Computed values

We ran r2SCAN+rVV10 on trigonal Nb18 Sb11 Te31 (P3m1) (remark: the magnetic order is undecided) and found that its magnetic moment is 0.20 μB/atom.
When chalcopyrite BeGeP2 is calculated with r2SCAN meta-GGA, the magnetic moment is 0.00 μB/atom.
We ran r2SCAN meta-GGA on hexagonal Al12 Ti1 (P6_3/m) (remark: the magnetic order is undecided) and found that its magnetic moment is 0.00 μB/atom.
We ran r2SCAN meta-GGA on Cu3Au-type CrPt3 (remark: the magnetic order is undecided) and found that its magnetic moment is 0.00 μB/atom. In the lab, it shows a saturation moment per atom of 0.545 μB (Cu3Au type, 0 K, ordered state).
When rhombohedral C4 Ce1 Nb2 Ta1 (R-3m) is calculated with r2SCAN meta-GGA, the magnetic moment is 0.00 μB/atom.
We ran HSE06 hybrid DFT on triclinic As1 Bi3 Ge5 O18 Pb1 (P1) and found that its magnetic moment is 0.00 μB/atom.
When monoclinic In2 Na3 O12 P3 (C2/c) is calculated with r2SCAN meta-GGA, the magnetic moment is 0.00 μB/atom.
When rhombohedral Cl6 Li1 Na1 Ti1 (R-3) is calculated with r2SCAN+rVV10, the magnetic moment is 0.00 μB/atom.
When hexagonal C4 Mo2 Si1 Ti3 (P6_3/mmc) is calculated with r2SCAN meta-GGA, the magnetic moment is 0.00 μB/atom.
When NbMn6Ge6 (P6/mmm) is calculated with r2SCAN meta-GGA (remark: the magnetic order is undecided), the magnetic moment is 0.00 μB/atom.
When monoclinic F7 In1 Sn1 (P2_1) is calculated with r2SCAN+rVV10, the magnetic moment is 0.00 μB/atom.
When rhombohedral Cu1 O2 Tl1 (R-3m) is calculated with r2SCAN meta-GGA, the magnetic moment is 0.00 μB/atom.